Within r2SCAN meta-GGA, tetragonal Mg4VPt15 in No. 123 is found to have a ⟨V_Bader⟩(Mg) of 4.9 Å3, a ⟨V_Bader⟩(V) of 8.9 Å3 and a ⟨V_Bader⟩(Pt) of 18.2 Å3.
monoclinic Sr2Ca in No. 12 was studied in r2SCAN meta-GGA, where its bare plasma frequency ωpl equals 0.95 eV, its square root of the mean-square Fermi velocity equals 1.94 ×10⁵ m/s, its resistivity–mean free path product (ρλ) equals 120 ×10⁻¹⁶ Ω m², its ωp,min equals 0.69 eV, its Drude plasma energy (maximum over directions) equals 1.31 eV and its ρλ product along the best axis equals 66.9 ×10⁻¹⁶ Ω m².
orthorhombic CaRu2C2 in No. 70 was studied in r2SCAN meta-GGA, where its E_f equals -0.1 eV per atom.
Within r²SCAN shifted to the HSE06 gap, orthorhombic LaY3V4O16 in No. 21 is found to have a direct absorption onset at α = 1 μm⁻¹ of 4.83 eV, a calculated absorption onset relative to the band gap of 0.32 eV, a direct absorption onset at α = 10 μm⁻¹ of 5.22 eV, an α_dir(589 nm) of 0.00 per μm and a maximum theoretical PV efficiency for a 0.5-micrometer-thick absorber (direct absorption only) of 0.0 %.